We ran r²SCAN on r²SCAN+rVV10 geometries on a surface Ru atom (bonded to 9 Ru, and to W of the adsorbate; level with the adsorbate-free surface's top heavy atom; one of 2 alike) beside the adsorbed product of the step W(CO)5* → W(CO)4* + CO* (earlier: W(CO)6 dissociates at its bond to CO) on pristine ruthenium (0001) substrate (areal coverage of 0.99 per square nanometer) (remark: the product may have lower forms) and found that its ground-state QTAIM charge of Ru is 0.03 e, its Bader charge of Ru with the core hole (hole charge included) is -0.24 e and its range of initial-state Ru 3d5/2 core-level shifts among like atoms (max − min) is 0.05 eV.
We ran r2SCAN meta-GGA on an O atom (bonded to 1 In, 2 Ga and 1 Zn; 3.44 Å from the defect) at interstitial H (charge +1; as a hydroxyl; nearest metals In at 2.3 Å, Ga at 2.6 Å, In at 2.6 Å, In at 2.7 Å and Ga at 2.9 Å) in amorphous InGaZnO_x (In/Ga/Zn molar ratio 2/2/1) (remark: not checked against measurements; a learned potential made the glass; without the cell's charged background, about 0.2 eV higher per unit of positive charge; with the core hole its sign may differ) and found that its O 1s binding energy shift in the initial-state approximation, relative to the O mean in the pristine film is 0.20 eV and its O 1s binding energy shift without final-state effects, relative to the same atom in the absence of the defect is -0.01 eV.
When gaseous Zn(OAc) (name: (acetato)zinc) is calculated with ωB97M-V without VV10//ωB97X-D3(BJ), the μ is 0.38 D.
When a Hf atom (bonded to 4 F, and to 2 O of the surface) of intact adsorbed HfF4 on am-SiO2 with a surface OH concentration of 4.1 per nm² (areal coverage of 0.69 per square nanometer) is calculated with r²SCAN+rVV10 (remark: one small patch, and a learned potential made the glass; the surface is metastable, as it has a lower form), the d_min(Hf–F) is 1.89 Å, the d_max(Hf–F) is 2.00 Å, the min. Hf-O bond length (to surface) is 2.29 Å, the longest adsorbate–surface Hf–O bond is 2.35 Å and the height h above the top non-H atom of the adsorbate-free slab is 1.3 Å.
When the reaction [C5H7O2]* + HfCl4 → Cl* + [C5H7O2]HfCl3* at a full inhibitor layer of acetylacetone (enol) (bound by Hacac + OH* → C5H7O2* + H2O; 3.6 per nm²) on amorphous Al2O3 film surface with an areal OH density of 7.2/nm² (supercell area of 1.11 nm²) is calculated with rev-vdW-DF2//r²SCAN+rVV10 (remark: not checked against measurements; an unconfirmed saddle; one patch of a glass that a learned potential made; the slab has a lower form), the energy of the transition state with respect to the separated reactants is -0.08 eV and the activation energy from the adsorbed state is 1.34 eV.
When Cu_i in ZrSiO4 (I4_1/amd) is calculated with r2SCAN meta-GGA, the Q_Bader(Cu), q = +3 is 1.37 e, the Q_Bader(Cu), q = +2 is 1.14 e, the Q_Bader(Cu), q = +1 is 0.70 e and the Q_Bader(Cu), q = -1 is -0.02 e.
We ran rev-vdW-DF2 on a substitutional Ge impurity at a lattice site 5.4 Å beneath the (100) surface of Cu (remark: this method missed its lab check on pure metals) and found that its ΔE_sub (Ge from Ge(s), Cu to Cu(s)) is -0.01 eV.
When the reaction HfCp2Me2 → Hf(C5H5)2Me* + Me* (with one of the surface's OH pulled off it and onto the Hf in the product's settled form, so that the unit has no bond to the surface; HfCp2Me2 = bis(cyclopentadienyl)dimethylhafnium) on Cu2O(100) with 5.6 bridging OH/nm² (model of native copper oxide) (surface cell area 1.43 nm², p = 10 Pa) is calculated with transition-state theory on rev-vdW-DF2//r²SCAN+rVV10 (remark: this method missed its lab check on sticking probabilities; with estimated vibrations), the log10 of the first-order rate constant for reaction of the adsorbed species, in s⁻¹, at 250 °C is 1.4.
We ran BEEF-vdW on rescaled rev-vdW-DF2 geometries on F diffusion toward the bulk at the Mo(110) surface (the most weakly bound atom of an adsorbed layer of 5.3 F atoms/nm² (3 per cell), with the others left on the surface, from its most stable site on the surface to that 2.15 to 4.3 Å deep) (remark: not checked against measurements; the saddle leads to a state with another adatom moved) and found that its Ea (overall, without ZPE) is 5.89 eV.
When the gas-phase reaction of Mo(CO)5 with CH3CH2I giving the oxidative-addition product Mo(C2H5)I(CO)5 is calculated with transition-state theory with Eckart tunneling on PW6B95-D3(BJ)//ωB97X-D3(BJ) (remark: the same calculation in ωB97M-V missed its lab check on rates; may be far slower at low pressure; backside and radical paths weren't searched), the log10(k∞/cm³ molecule⁻¹ s⁻¹) at 100 °C is -22.5, the log10(k∞/cm³ molecule⁻¹ s⁻¹) at 200 °C is -20.9, the log10(k∞/cm³ molecule⁻¹ s⁻¹) at 300 °C is -19.8 and the log10(k∞/cm³ molecule⁻¹ s⁻¹) at 400 °C is -19.0.
We ran rev-vdW-DF2 on the dissociation of CoO(acac)* into Co(acac)* and O* on Co(0001) (acac: acetylacetonate) (remark: this method missed its lab check; the saddle has no imaginary mode on a rigid slab) and found that its activation barrier relative to the adsorbed reactant is 0.41 eV.
We ran r²SCAN+rVV10 on atomic O adsorbed on TiN(111), with a full layer of F in the places of the next N (surface concentration 1.08E14 cm-2) (remark: an idealized termination; a bond of the surface opens) and found that its net charge of the adsorbed species by Bader partitioning is -1.22 e, its ΔΦ is 0.63 eV and its unsigned net spin moment of the adsorbate by Hirshfeld population analysis is 0.00 Bohr magnetons.
When the dissociative attachment process e + FCN → F + CN⁻ in the gas phase (parent molecule: cyanogen fluoride) is calculated with PBE0-D3(BJ)//ωB97X-D3(BJ) (remark: not checked against measurements), the thermodynamic threshold energy at 0 K is 1.52 eV.
We ran scalar-relativistic CCSD(T) on an isolated pair of neutral Mn and Sn atoms (lowest electronic state found, head-on collision, by centre-of-mass energy) (remark: not checked against measurements; less sure, as one determinant describes the pair poorly) and found that its minimum approach distance at an energy of 100 eV is 1.118 Å and its minimum approach distance at an energy of 300 eV is 0.853 Å.
When CH4 on Ni-terminated delta-Ni2Si(100) (axes b < a < c) is calculated with RPBE//rev-vdW-DF2 (remark: the same calculation in rev-vdW-DF2 missed its lab check), the adsorption energy (negative values indicate binding) is 0.08 eV.
We ran r2SCAN meta-GGA on Li_Zn in InGaZnO4 (P2/m) (cation-ordered cell, minimum-energy defect configuration for every charge state) (remark: not checked against measurements) and found that its ΔV_rel (q = -1, EF = EV) is -3.8 Å3, its charge-state -1 relaxation volume, Fermi level pinned to the conduction band edge is -7.0 Å3, its ∂E^f/∂ε_biax, (001) plane, tensile ε > 0, q = -1, EF = VBM is -48 meV/% and its dE_f/dε (uniaxial stress ∥ [100], tensile ε > 0, q = -1, EF = E_VBM) is -9 meV/%.
When the gas-phase ion-pair formation e⁻ + VOBr2 → VBr2⁺ + O⁻ + e⁻ is calculated with ωB97M-V//ωB97X-D3(BJ) (remark: not checked against measurements; unsure, as CCSD(T) disagrees), the thermodynamic threshold energy at 0 K is 12.99 eV.
When free-standing monolayer h-BN with a 21.8° tilt boundary of pentagons and heptagons, with B-B bonds (periodic sheet model, 96 atoms per supercell) is calculated with HSE06+rVV10 on r²SCAN+rVV10 geometries (remark: the cell has a second, opposite boundary), the highest filled level relative to the vacuum (upper face) is -5.95 eV and the lowest empty level relative to the vacuum (upper face) is -1.81 eV.
When a self-supporting film (orientation (11-20), thickness 1.78 nm) of Os (P6_3/mmc) (13 ML, T = 300 K, I ∥ [1-100]) is calculated with PBEsol on rescaled r²SCAN geometries (remark: not checked against measurements; the relaxation wasn't fully converged; functionals differ widely on its moments), the ballistic Landauer conductance per unit width at μ − EF = -0.2 eV is 13.4 G₀/nm, the ballistic Landauer conductance per unit width at μ − EF = -0.1 eV is 14.9 G₀/nm, the ballistic Landauer conductance per unit width at μ − EF = +0.1 eV is 16.0 G₀/nm and the ballistic Landauer conductance per unit width at μ − EF = +0.2 eV is 16.3 G₀/nm.
We ran r²SCAN+rVV10 on the removal of one surface atom as H2O(g) on initially clean bixbyite In2O3(111) after adsorption of 1.7 HBr/nm² (cell area 1.78 nm²) (remark: not checked against measurements; an upper bound) and found that its removal energy at the easiest site found, with any ligands taken from the surface is 2.75 eV.
We ran r²SCAN+rVV10 on the reaction MoCl5 → MoCl4* + Cl* at a full inhibitor layer of butanethiol (bound by BuSH + OH* → C4H9S* + H2O; 3.0 per nm²), less one molecule per cell, on hydroxylated monoclinic ZrO2(-111), with 4.5 bridging OH per nm² (1.33 nm² cell) (remark: not checked against measurements) and found that its adsorbed-product state energy with respect to the isolated reactants is -2.19 eV.
We ran r²SCAN + Landauer transport on the Σ13 (320)[001] symmetric tilt grain boundary in CsCl-type RuAl (remark: this method missed its lab check on pure metals' clean boundaries; may depend on the cell's size) and found that its resistance-area product is 1.06 fΩ m², its electron reflection coefficient R (mean) is 58.9 % and its Landauer G/A is 0.5569 ×10¹⁵ S/m².
We ran ωB97M-V//ωB97X-D3(BJ) on the formation of Br⁻ and neutral GaBr2(thf) by DEA to GaBr3(thf) in the gas phase (thf: tetrahydrofuran) (remark: not checked against measurements) and found that its thermodynamic threshold energy at 0 K is 0.53 eV.
When a surface O atom (bonded to Hf, and to Mo of the adsorbate; 0.7 Å above the adsorbate-free surface's top heavy atom) beside the adsorbed product of the step O-MoF5* + H2O → O-MoF4(OH)* + HF (earlier: MoF6 binds at O-H and loses F as HF) on hydroxylated monoclinic HfO2(-111), with 2.3 terminal OH and 2.3 bridging OH per nm² (coverage 0.76 per nm²) is calculated with r²SCAN ΔSCF on r²SCAN+rVV10 geometries (remark: its lab check passed, but had no case like this; the product may have lower forms), the initial-state component of the O 1s binding energy shift with respect to the substrate line is 2.05 eV.